formula  symmetry  system  functional  remark  electron effective mass [m₀]
Rb3RhH6  Fm-3m, cubic  -  r2SCAN+rVV10  -  0.55
Rb2InBiI6  R3  -  HSE06 hybrid DFT  -  0.29
Ca3Y3P3TeS2  Cm  -  AM05  doubtful  0.31
LiFeHfTiO6  R3  -  DFT (PBEsol)  doubtful  2.94
Mg2Al2S3Te2  P-3m1, trigonal  -  r2SCAN+rVV10  -  0.34
NpO2F2  R-3m, rhombohedral  nanosheet, N = 3 layers  HISS  -  6.57
VSn2O6  C2/m  -  r2SCAN meta-GGA  doubtful  4.18
Na4SiCN4  C2/m  -  DFT-LDA  -  0.58
CsCdTlCl6  P312  -  r2SCAN meta-GGA  -  1.22
SnPtS2Se2  C2/m, monoclinic  -  rev-vdW-DF2  -  0.85
HgSiO3  R-3c  -  DFT (PBEsol)  -  0.26
AlSiO3  P-31m  -  PBEsol+D3  -  1.18
BiSb3P4S4  P1, triclinic  -  mTASK  -  0.39
CdZn4S2Se3  R3m, rhombohedral  -  r2SCAN meta-GGA  -  0.14
Mg6STe5  C2/m, monoclinic  -  DFT (PBEsol)  doubtful  0.23
In2TeS  R3m  -  r2SCAN+D3(BJ)  -  0.13